Calculated properties

When the gas-phase dissociation SiH3(nBu)⁺ → SiH3⁺ + nBu is calculated with ωB97M-V//ωB97X-D3(BJ) (remark: not checked against measurements), the dissociation energy at 0 K is 2.13 eV.
We ran LAK on r²SCAN geometries on a Ga atom (with a share of the trapped electrons; neighbours O at 1.86, 1.89 and 1.95 Å; nearest metal Ga at 2.58 Å; 1.44 Å from the defect) at an O vacancy holding one H (charge -1; as H on metal; the missing O was bonded to 2 Ga and 1 Zn; nearest metals Ga at 1.4 Å, Ga at 1.4 Å, Zn at 1.9 Å, Ga at 3.8 Å and In at 3.8 Å) in low-density a-InGaZnO₄ model with ρ = 5.24 g·cm⁻³ (remark: such values missed their lab check; a learned potential made the glass; metals trap two of the electrons, and in HSE06 such forms are almost never as stable as charge +1) and found that its quadrupole coupling C_Q of ⁷¹Ga is -17.3 MHz and its field-gradient asymmetry η is 0.59.
We ran HISS on an Au-for-Hf substitution in monoclinic hafnium oxide in P2₁/c (overall spin moment 1 μB when the defect charge is +2, 0 μB when it is +1) (remark: such values missed their lab check) and found that its vertical emission energy if radiative (electron capture at charge +2) is 4.48 eV.
We ran rev-vdW-DF2 on the dissociation of adsorbed AlF into adsorbed Al and F on Rh(211) (remark: this method missed its lab check) and found that its activation barrier from the adsorbed reactant is 1.69 eV and its energy of the transition state relative to the gas-phase reactant is -2.14 eV.
We ran scalar-relativistic PBE0 on a two-atom system of uncharged Zr and Pd in free space (lowest unrestricted SCF solution located) (remark: unlike r2SCAN's) and found that its net number of unpaired spins (0.45 Å apart) is 2 and its net number of unpaired spins (0.5 Å apart) is 2.
When the reaction H* + H* → H2(g) (recombinative desorption) at the two atoms of one dimer (Si-H and Si-H) on otherwise adsorbate-free Si(001) 2×1 surface with one Ge atom in the subsurface directly under the adsorption site (cell cross-section 2.36 nm² parallel to the surface) is calculated with r²SCAN+rVV10 (remark: this method missed its lab check on barriers), the activation barrier is 2.48 eV and the reverse barrier (from the adsorbed products) is 0.45 eV.
When an O atom (neighbours Ga at 1.90 Å (which has 4 O), In at 2.11 Å (5 O), In at 2.25 Å (6 O), In at 2.33 Å (6 O)) in a-In-Ga-O (cation ratio In:Ga = 3:1) (quenched sample no. 3, free of defects) is calculated with LAK ΔSCF on r²SCAN geometries (remark: not checked against measurements; a learned potential made the glass), the core-level O 1s binding-energy shift (relative to its element's mean in the defect-free film) is 0.49 eV.
When wurtzite GaN with 8.33% Mg and 8.33% Sn on the cation sublattice (cell and ions relaxed to zero stress, single Ga₄₀Mg₄Sn₄N₄₈ SQS cell) is calculated with r²SCAN+rVV10, the mean Bader charge of Ga is 1.66 e, the mean Bader charge of Mg is 1.70 e, the mean Bader charge of Sn is 2.04 e and the mean Bader charge of N is -1.69 e.
When a C atom (bonded to 3 H and C) of intact adsorbed BuSH on bare, unpassivated (110) RuAl (coverage = 1.00/nm2) is calculated with PBEsol ΔSCF on r²SCAN+rVV10 geometries (remark: its lab check passed, but had no case like this; at best metastable, as a reacted form is lower), the core-level C 1s binding energy (from the Fermi level, calibrated to one measured line) is 284.47 eV.
When P on Se's site next to a vacancy of Se in 2H-WSe2 in P63/mmc (2H polytype, at the measured lattice, charge -1, atom: Se with 3 W at 2.49 to 2.51 Å, 3.5 Å from the defect) is calculated with r²SCAN ΔSCF (remark: such values missed their lab check, which had only other elements), the core-level Se 3d binding-energy shift (relative to the perfect crystal) is -0.49 eV, the initial-state part of the Se 3d shift (relative to the perfect crystal) is -0.50 eV and the final-state (screening) part of the Se 3d shift (relative to the perfect crystal) is 0.01 eV.
We ran rev-vdW-DF2//r²SCAN+rVV10 on an inhibitor layer of butanethiol (bound by BuSH → C4H9S* + H*, opening a bond of the surface) on dried amorphous SiO2, with strained, exposed Si and 1.4 free OH per nm² (1.45 nm² cell) (remark: r2SCAN+rVV10 missed its lab check on layers' densities and losses; one more molecule would fit; one patch of a glass that a learned potential made; sensitive to the site; the slab has a lower form) and found that its reaction energy per added molecule (from 0 to 0.7 per nm²) is -2.45 eV and its reaction energy per added molecule (from 0.7 to 1.4 per nm²) is -1.15 eV.
We ran CCSD(T)//PBE0-D3(BJ) on the gas-phase reaction MgCp(SMe) → MgCp + SMe (remark: not checked against measurements) and found that its bond dissociation enthalpy at 298 K is 315.6 kJ/mol.
When a Ga-for-C substitution in 4H-silicon carbide (4H phase, 1×10²⁰ defects/cm³ on C h sites, +2 charge state, spin moment 3 μB each, excluding scattering by free carriers) is calculated with PBEsol (partly with r²SCAN force constants) + T-matrix and Boltzmann transport (remark: the same calculation in r2SCAN missed its lab check on dopants that give free carriers; the defect's scattering is probably a little low; leaves out scattering by the defect's spin or reorientation; from a small supercell, whose images affect the defect strongly), the lattice thermal conductivity at 300 K (perpendicular to c) is 160 W/(m K) and the lattice thermal conductivity at 300 K (along c) is 144 W/(m K).
We ran BEEF-vdW on rescaled rev-vdW-DF2 geometries on Mo in place of one Ir atom 0.6 Å below the Si-terminated IrSi(011) surface (axes b < a < c) (remark: the same calculation in rev-vdW-DF2 missed its lab check on pure metals) and found that its substitution energy (Mo taken from solid Mo, Ir returned to solid Ir) is 1.65 eV and its segregation energy (from the like site 3.5 Å deep, negative if this site is favored) is 0.31 eV.
When the initial uptake of bis(ethylcyclopentadienyl)ruthenium after the inhibitor hexamethyldisilazane (100 Pa; a layer with a one-molecule gap in each cell wherever it stays, which leaves SiOCH with none) on bare Cu(111) versus methylated amorphous SiO₂ (a model of SiOCH), with 2.8 Si-CH₃ and 1.4 OH per nm² (p_precursor = 10 Pa) is calculated with transition-state theory on optB88-vdW//r²SCAN+rVV10 (no better than guessing on published processes) (remark: r2SCAN+rVV10 missed its lab check on sticking probabilities; first steps on ideal surfaces, not a film's selectivity; one patch of a glass that a learned potential made; the limits are for a further step that takes 1 s or no time; the slab may have a lower form; this approach missed its lab check on selectivity; uptake on Cu(111) may be too high; uptake on SiOCH may be too high), the lower limit of log10 of the uptake rate on Cu(111) over that on SiOCH (150 °C) is 9.4, the lower limit of log10 of the uptake rate on Cu(111) over that on SiOCH (250 °C) is 9.8, the lower limit of log10 of the uptake rate on Cu(111) over that on SiOCH (350 °C) is 7.6, the upper limit of log10 of the uptake rate on Cu(111) over that on SiOCH (150 °C) is 18.1, the upper limit of log10 of the uptake rate on Cu(111) over that on SiOCH (250 °C) is 13.2 and the upper limit of log10 of the uptake rate on Cu(111) over that on SiOCH (350 °C) is 10.4.
When the step MoCl₄* + H* → MoCl₃* + HCl* on the Si-terminated (112) facet of the tetragonal phase of MoSi₂ is calculated with harmonic transition-state theory on r²SCAN+rVV10//rev-vdW-DF2 (remark: the same calculation in rev-vdW-DF2 missed its lab check on barriers; the barrier may be too low, as DFT didn't follow the whole path), the log10 of the forward rate constant in s⁻¹ (200 °C, per site at unit coverages) is -4.0, the log10 of the forward rate constant in s⁻¹ (300 °C, per site at unit coverages) is -0.9, the log10 of the forward rate constant in s⁻¹ (400 °C, per site at unit coverages) is 1.2 and the log10 of the backward rate constant in s⁻¹ (300 °C, per site at unit coverages) is -4.2.